DFT results

Formula  Space group  System  Theory  Remark  Result
ordered GeSe₀.₂₅S₀.₇₅  P-1  point defect Li_Ge, chemically ordered alloy, 2i position with 3 sulfur neighbours averaging 2.44 Å away, growth most favourable to incorporation there, lithium and germanium chemical potentials of -2.18 and 0 eV with respect to their elemental values  r2SCAN+rVV10 with HSE06 band edges + a hydrogenic model with r2SCAN's band mass  not checked against measurements  formation energy (charge 0, Fermi level at VBM) 0.95 eV
Be-doped tetragonal (P42/nmc) ZrO₂ with Be on 3.12% of cation sites and compensating vacancies on 1.56% of O sites  -  coherent with the (001) plane of the polar phase at +2% biaxial strain, in its own most stable orientation, one SQS supercell (Zr₃₁BeO₆₃)  HSE06 on r2SCAN+rVV10 geometries  the same calculation in r2SCAN+rVV10 missed its lab check; the tetragonal cell is distorted, and is tetragonal only on average  energy relative to the polar orthorhombic Pca2_1 film -0.3 meV per formula unit
S_O near the amorphous SiO₂/MoS₂ monolayer heterointerface  -  2.5 Å into the amorphous SiO2 from interface 2, at a site bonded to 2 Si, Fermi level at the VBM of monolayer MoS2, against orthorhombic S8 and O2 molecules  HSE06+D3(BJ)  one site in one model; not checked against measurements  E_form(q = 0) 3.03 eV
a-InGaZnO (In:Ga:Zn = 1:3:6)  -  O atom (bonded to 2 In and 2 Zn; 2.66 Å from the defect) at an O vacancy holding two H (charge 0; as two H on metals; the missing O was bonded to 3 In and 1 Zn; nearest metals Zn at 2.3 Å, In at 2.3 Å, In at 2.4 Å, In at 2.5 Å and In at 3.0 Å)  LAK on r2SCAN geometries  such values missed their lab check; a learned potential made the glass  ¹⁷O C_Q 3.12 MHz
subsurface interstitial H under the Al-terminated NiAl(100) surface  -  the most weakly bound atom of an adsorbed layer of 10.6 H atoms/nm² (7 per cell), with the others left on the surface, most stable site up to 2.15 Å deep  BEEF-vdW on rescaled rev-vdW-DF2 geometries  the same calculation in rev-vdW-DF2 missed its lab check on pure metals  energy relative to adsorbed H 0.68 eV
Nb–O bond cleavage in NbO(OH)₂-ONbO(OH)₂ (a cluster model of Nb₂O₅) by H₂O₂ in aqueous solution with the reagent's O–O bond left intact  -  3 additional explicit waters, etchant concentration 1 mol/L, via initial coordination of the entering group to the metal  LC-ωPBE-D3(BJ)/SMD//B3LYP-D4  this method missed its lab check; includes the metal's uptake of water; the metal may hold too few waters; forms with a further bridge, which can be much lower, were left out  relative Gibbs energy of the pre-reactive complex (25 °C, separated reactants as zero) -16.6 kJ mol⁻¹; G(INT2) − G(separated reactants) at 25 °C (bond intact, new non-aqua ligand on the metal) -18.6 kJ mol⁻¹; TS3 free energy referenced to the free reactants (H transfer, 25 °C) -16.5 kJ mol⁻¹
wurtzite BeO  P63mc  Ce on Be's site  hybrid DFT (HSE06)  less sure for a partly filled d or f shell; the host's gap may be too narrow; not checked against measurements  (2−/1−) CTL above the VBM 8.47 eV; (2−/1−) CTL below the CBM 1.10 eV; (3−/2−) CTL above the VBM 8.83 eV; (3−/2−) CTL below the CBM 0.74 eV
alpha-cristobalite SiO₂ (101) surface carrying 4.9 × 10¹⁴ single silanols/cm²  -  band of the bend of OH bonded to Si (the higher in wavenumber of 2 such; 2 modes per cell) at the reacting site after the step O-SiMe3* + Sn(NMe2)4 → O-Sn(NMe2)3* + SiMe3(NMe2) (earlier: SiMe3(NMe2) binds at O-H and loses NMe2 as HNMe2), 1.6 nm² per periodic cell  r2SCAN+rVV10  not checked against measurements; the product may have lower forms  IIR per cell (E ⊥ surface) 7.9 km/mol
lone chromium adatom on monolayer WSe₂  -  -  transition-state theory on rev-vdW-DF2 with r2SCAN+rVV10's prefactor  the same calculation in r2SCAN+rVV10 missed its lab check on barriers; a closer site of lower spin may have been missed  adatom hop rate per path along the easy diffusion direction at 25 °C 1.2e+10 s⁻¹; adatom hop rate per path along the easy diffusion direction at 100 °C 3.8e+10 s⁻¹; adatom hop rate per path along the easy diffusion direction at 250 °C 1.4e+11 s⁻¹
zinc-blende ZnS  F-43m  Ge on Zn's site, with the pure elements as reservoirs  r2SCAN with HSE06 band edges  not checked against measurements  energy of defect formation with the Fermi level at the gap centre 2.84 eV; defect charge state q (EF at midgap) 0.00 e
3C-SiC  F-43m  Al migration by the vacancy mechanism, path: the lowest for long-range travel, on Si's site, paired with a vacancy of Si, charge -1  DFT (PBEsol)  a change of spin could lower the barrier; the pair may not be bound; not checked against measurements  migration barrier 5.62 eV; ΔVm (> 0 if the migration barrier rises under compression) 10.7 Å3; minimum ∂Em/∂ε_biax over orientations, (001) plane, tensile strain positive -331 meV/%; maximum ∂Em/∂ε_biax over orientations, (001) plane, tensile strain positive 70 meV/%; lower limit over orientations of the slope of hopping barrier versus tensile strain, uniaxial loading along [110] -177 meV/%; upper limit over orientations of the slope of hopping barrier versus tensile strain, uniaxial loading along [110] 82 meV/%
rutile tin dioxide  P4₂/mnm  diffusion of interstitial S, path: the lowest for long-range travel along one line, charge +2  hybrid DFT (HSE06)  a rival form or path lies close; not checked against measurements  ΔP_min, lowest principal value of the transition-state elastic dipole tensor less the orientational average of the ground-state one (P > 0 for expansion) -16.2 eV; second-largest eigenvalue of the migration dipole tensor P_sad − ⟨Pgs⟩, ground state averaged over its orientations, positive sign for dilation -6.3 eV; largest eigenvalue of ΔPij = Pij(saddle) − ⟨Pij(ground state)⟩ averaged over orientations (positive for lattice expansion) 3.8 eV
V_As–O complex near the interface of Al₂O₃ with Ga-terminated GaAs(001)  -  1.7 Å below interface 1 on the GaAs side, top Al₂O₃/cation-terminated GaAs(001) interface  HISS  one site in one model; the defect moves or rebonds away from this site; includes a wider rearrangement of the stack; a lower state of another sort isn't counted; not checked against measurements  passivation energy ΔE_pass w.r.t. molecular O₂ at EF − E_VBM = Eg/2 in GaAs (< 0 if exothermic) -3.38 eV; passivation reaction energy (negative if exothermic) from H2O, releasing H2 (Fermi level at mid-gap of GaAs) -0.62 eV
TiC (titanium carbide)  Fm-3m  vacancy-mediated migration of Os, substituting for C, as a complex with a vacant C site  PBEsol on r2SCAN geometries  the same calculation in r2SCAN missed its lab check; an upper bound  activation energy for diffusion with a frozen-in vacancy concentration 0.99 eV
reaction Ni(iPr-dad)2(g) + SiCl4(g) + 8 H2(g) → NiSi(s) + 4 CH3CHCH2(g) + 2 C2H4(g) + 4 HCl(g) + 4 NH3(g)  -  iPr-dad: 1,4-diisopropyl-1,4-diazabutadiene  optB88-vdW//rev-vdW-DF2  this method missed its lab check, putting depositions too far uphill  electronic energy change of the reaction, ΔE 2.65 eV; thermodynamic driving force as ΔG of reaction at 200 °C, each gas at 1 bar -1.20 eV; thermodynamic driving force as ΔG of reaction at 300 °C, each gas at 1 bar -2.13 eV; thermodynamic driving force as ΔG of reaction at 400 °C, each gas at 1 bar -3.02 eV
heterobilayer of HfSSe over GaSe, AbbA BcA stacked, with the HfSSe layer's Se, Hf and S planes in that order going up  -  stacking sequence read from the bottom up, capital letters denote anions, lattice-matched by strain  optB86b-vdW  not checked against measurements  dipole potential step (upper vacuum relative to lower vacuum) -33.4 mV; interlayer shear phonon frequency with the layers treated as rigid 14.2 cm⁻¹; layer-breathing phonon frequency with the layers treated as rigid 27.6 cm⁻¹
single W adatom on Cu(100) with 0.25 ML Pt substituted into the top layer  -  -  RPBE  the same calculation in r2SCAN+rVV10 missed its lab check on metal adatoms; a lower site may have been missed; the adatom is metastable, as it's lower once it enters or rearranges the surface; functionals disagree on its spin; the added element's arrangement is assumed  adatom adsorption energy E_ads (gas-phase atom as zero, negative if bound) -3.535 eV
tetragonal (P42/nmc) ZrO₂ doped with 6.25 at.% Sn (cation basis)  -  coherent with the (111) plane of the polar phase at 0% biaxial strain, in its own most stable orientation, one SQS supercell (Zr₃₀Sn₂O₆₄)  DFT (PBEsol)  not checked against measurements  pseudocubic short-axis length 5.068 Å; bpc (apc ≤ bpc ≤ cpc) 5.072 Å; max(apc, bpc, cpc) 5.205 Å
hydroxylated α-Al₂O₃(0001) surface with 15.3 bridging OH groups per nm²  -  band of the umbrella of CH3 bonded to Si (3 modes per cell) at the reacting site before the step O-SiMe3* + Al2Me6 → O-Al2Me5* + SiMe4 (earlier: SiMe3(NMe2) binds at O-H and loses NMe2 as HNMe2), 1.4 nm² per periodic cell  rev-vdW-DF2  such values missed their lab check in r2SCAN+rVV10  intensity-weighted mean harmonic frequency 1217 cm⁻¹
O vacancy decorated with 2 F atoms in the interfacial region of GeO₂ on Ge(001)  -  0.4 Å into the a-GeO₂ from interface 1  DFT (r2SCAN)  one site in one model; not checked against measurements  reaction energy ΔE for passivation with a reservoir of F₂ molecules (Fermi level in the middle of the germanium band gap, negative when exothermic) -7.33 eV; passivation reaction energy (negative if exothermic) from 2 HF, releasing H2 (Fermi level at mid-gap of Ge) -1.70 eV
a-InGaZnO (In:Ga:Zn = 2:1:3)  -  O atom (bonded to 1 In, 1 Ga and 2 Zn; 3.90 Å from the defect) at interstitial H (charge +1; as a hydroxyl; nearest metals In at 2.5 Å, In at 2.6 Å, Ga at 2.6 Å, Zn at 2.7 Å and In at 2.7 Å)  DFT (r2SCAN)  such values missed their lab check; a learned potential made the glass  ¹⁷O C_Q -2.33 MHz; ηQ 0.40
unsupported 8-cation-layer Hf₀.₅Zr₀.₅O₂ (011) slab cleaved from the monoclinic P21/c phase  -  alternating planes of hafnium and zirconium, uptake of 3 HF per 38 Å² cell on each face  one-shot HSE06 on r2SCAN+rVV10 orbitals and geometries  not checked against measurements; sensitive to the arrangement of H; the k-mesh can miss a band edge  χ (from bulk CBM, face with higher E_vac) 3.15 eV; Eea relative to the bulk conduction-band edge (face with the lower vacuum energy) 3.09 eV
amorphous indium-gallium oxide (2:1 In:Ga)  -  In atom (bonded to 6 O; 2.51 Å from the defect) at interstitial H (charge -1; as a hydroxyl; nearest metals Ga at 2.3 Å, In at 2.4 Å, In at 2.5 Å, In at 2.7 Å and In at 2.8 Å)  DFT (r2SCAN)  such values missed their lab check, which had only other elements; a learned potential made the glass; it may ionize in a larger cell; metals trap two of the electrons, and in HSE06 such forms are almost never as stable as charge +1  QCC C_Q for In-115 250 MHz; ηQ 0.41
ZrO₂ in the tetragonal P42/nmc structure with La replacing 6.25% of the cations and Cl replacing 3.12% of the anions  -  no applied stress, one SQS realization with cell contents Zr₃₀La₂O₆₂Cl₂  r2SCAN+rVV10  not checked against measurements; the tetragonal cell is distorted, and is tetragonal only on average  Hill bulk modulus, BH 184 GPa; polycrystalline shear modulus in the Hill approximation 67 GPa
an extra Rh atom in amorphous Ta3N5  -  charge +1, Fermi level at mid-gap, mean over cells' lowest sites  r2SCAN+rVV10 on r2SCAN geometries  not checked against measurements; a learned potential made the glass  heat of solution relative to bulk Rh -0.37 eV; incorporation energy relative to an isolated Rh atom -6.15 eV
fluorinated monoclinic HfO2(001), with 7.6 bridging F per nm², after replacing 1.9 O per nm² by 2 F each  -  1.05 nm² cell  HSE06//r2SCAN+rVV10  a rebuilt layer, which a real surface needn't reach; the starting surface has a lower form  VBM of the upper half of the slab vs. vacuum -9.61 eV; E_CBM − E_vac for the slab's top half -3.55 eV
bare, unpassivated (10-10) AlN  -  adsorbed product of the step Ti(NMe2)4 → Ti(NMe2)3* + NMe2*, adsorbate coverage of 1.08 per nm²  r2SCAN on r2SCAN+rVV10 geometries  the product may have lower forms  vacuum level (VL) shift due to the adsorbate, referenced to the adsorbate-free surface -1.14 eV
Ru (ruthenium)  P6₃/mmc  ordered alloy with zirconium at a site fraction x = 1/16 on the ruthenium sublattice, cell formula Ru₁₅Zr, SG P-6m2, charge 0, tensile axis [0001], other σij = 0  DFT (r2SCAN)  run without spin, though a magnetic state lies lower at the highest stress  lateral strain ε_lat parallel to [2-1-10] at 1% axial extension -0.2 %; lateral strain ε_lat parallel to [2-1-10] at 2.5% axial extension -0.6 %; lateral strain ε_lat parallel to [2-1-10] at 5% axial extension -1.1 %; lateral strain ε_lat parallel to [2-1-10] at 7.5% axial extension -1.5 %; lateral strain ε_lat parallel to [2-1-10] at 8.8% axial extension -1.7 %; lateral strain ε_lat parallel to [2-1-10] at 10% axial extension -1.9 %
an O vacancy near the interface of amorphous ZrO2 on amorphous SiO2  -  2.0 Å into the amorphous ZrO2 from interface 2, at a site bonded to 3 Zr  DFT (r2SCAN)  one site in one model; a metastable level in HSE06; the glass itself may hold the carrier; not converged with the cell's size; the same calculation in HSE06 missed its lab check  Fermi level above the amorphous ZrO₂ VBM at which charge states +1 and 0 have equal formation energy 3.72 eV
adsorbate-free Ge(100) reconstructed p(2×2) with buckled dimers  -  reaction SiH3(NiPr2) → SiH3* + NiPr2* (dissociative adsorption), in-plane supercell area 1.28 nm²  RPBE//r2SCAN+rVV10  not checked against measurements  E_ads of the unreacted molecule (negative = bound) 0.23 eV; reaction energy relative to the separated reactants 0.40 eV; reaction energy relative to the separated reactants, product at the best site found 0.08 eV
CoCl₂(10-14) with one added CoCl₂ unit  -  reaction Co* + 2 Cl* + 2 HNMe2(g) → Co(NMe2)2(g) + 2 HCl(g) at the added Co atom (originally bonded to 4 Cl), 1.49 nm² slab cell  HSE06-D3(BJ)//r2SCAN+rVV10  r2SCAN+rVV10 missed its lab check on which materials etch  overall energy of reaction per atom etched 3.79 eV
a-InGaZnO (In:Ga:Zn = 2:1:2)  -  Ga atom (bonded to 5 O at 1.90 to 2.04 Å), pristine structure from quench run 7  HSE06 on r2SCAN geometries  such values missed their lab check; a learned potential made the glass  ⁷¹Ga quadrupole coupling constant (C_Q) 17.0 MHz